Calculated properties

Formula  System  Theory  Remark  Result
amorphous MoO3 with 4.1 OH per nm² (a model of molybdenum's native oxide), carrying the product of MoOCl4 → MoOCl3* + Cl*  reaction MoOCl3* + H2 → MoHOCl2* + HCl, 1.46 nm² supercell  r2SCAN+rVV10  one patch of a glass that a learned potential made; the precursor's own reaction is doubtful  Bader charge of the reacting Mo atom at the transition state 2.45 e; Bader charge of the reacting Cl atom at the transition state -0.36 e
amorphous HfO2 with 6.7 OH per nm²  reaction O-H* + Hf(NMe2)4 → O-Hf(NMe2)3* + HNMe2 (Hf(NMe2)4 = tetrakis(dimethylamido)hafnium) at a full inhibitor layer of pyrrole (bound by pyrrole + OH* → C4H4N* + H2O; 3.3 per nm²), less one molecule per cell,, 1.19 nm² cell, gas at 10 Pa  transition-state theory on optB88-vdW//r2SCAN+rVV10  not checked against measurements; one patch of a glass that a learned potential made; the top may be a constrained point on the way into the layer; with estimated vibrations  base-10 logarithm of the per-site net rate in s⁻¹ at 150 °C, assuming no competing reactions 4.1; base-10 logarithm of the per-site net rate in s⁻¹ at 250 °C, assuming no competing reactions 3.7; base-10 logarithm of the per-site net rate in s⁻¹ at 350 °C, assuming no competing reactions 2.3